First-principles data

At the r²SCAN level, an ordered alloy with In on 1 of 16 W sites in W (Im-3m) (neutral W15In cell of symmetry Pm-3m, in tension along [100], other stresses relaxed) shows a volume change at 1% tensile strain of 0.4 %, a volume change at 2.5% tensile strain of 1.0 %, a volume change at 5% tensile strain of 2.0 %, a volume change at 7.5% tensile strain of 2.8 %, a volume change at 10% tensile strain of 3.4 % and a volume change at 12.5% tensile strain of 3.9 %.

According to r²SCAN, nickel germanide (#62) (structure type MnP, b < a < c, shear plane (010), shear direction [100], all other σij = 0) has a relative volume change at 1.4% shear strain of 0.0 %, a relative volume change at 3.5% shear strain of 0.2 %, a relative volume change at 7% shear strain of 0.5 %, a relative volume change at 10.5% shear strain of 1.2 %, a relative volume change at 14% shear strain of 2.0 % and a relative volume change at 17.5% shear strain of 2.8 %.

According to r²SCAN, niobium (#229) (pure shear stress on the (112) plane in the [11-1] direction) (remark: the structure may change to another form before the highest stress; past the first instability in r2SCAN) has a relative volume change at 31.5% shear strain of 2.4 %, a relative volume change at 35% shear strain of 2.9 %, a relative volume change at 38.5% shear strain of 3.5 %, a relative volume change at 42% shear strain of 4.0 %, a relative volume change at 43.8% shear strain of 4.3 % and a relative volume change at 45.5% shear strain of 4.7 %.

At the r²SCAN level, an ordered alloy formed by replacing 1 out of every 16 Si atoms with S in silicon (#227) (Si15S (R3m), uncharged cell, stretched in the [111] direction with all other strains free to relax) (remark: the cell distorts with no load, and only one orientation of that was followed; a metastable form, as the cell has a lower one with no load) shows a volume change at 15% tensile strain of 10.5 %, a volume change at 16.5% tensile strain of 11.8 %, a volume change at 17.5% tensile strain of 12.7 %, a volume change at 18.8% tensile strain of 13.9 % and a volume change at 20% tensile strain of 15.4 %.

According to r²SCAN, cobalt disilicide (#225) (fluorite, sheared on the (110) plane in the [001] direction, all other stresses relaxed to zero) (remark: past the first instability in r2SCAN) has a relative volume change at 14% shear strain of 0.5 %.

At the r²SCAN level, NbAl3 (I4/mmm) (D022 structure, in tension along [001], other stresses relaxed) shows a volume change at 15% tensile strain of 12.5 %.

At the r²SCAN level, CoAl (Pm-3m) (in tension along [100], other stresses relaxed) (remark: run without spin, though a magnetic state lies lower at the highest stress) shows a volume change at 15% tensile strain of 5.5 %, a volume change at 17.5% tensile strain of 6.1 %, a volume change at 20% tensile strain of 6.7 %, a volume change at 22.5% tensile strain of 7.3 % and a volume change at 25% tensile strain of 8.0 %.

At the r²SCAN level, indium arsenide (#216) (pure shear stress on the (111) plane in the [-1-12] direction) shows a relative volume change at 21% shear strain of -0.7 %, a relative volume change at 24.5% shear strain of -0.9 %, a relative volume change at 28% shear strain of -1.1 %, a relative volume change at 31.5% shear strain of -1.4 %, a relative volume change at 35% shear strain of -1.7 % and a relative volume change at 38.5% shear strain of -2.1 %.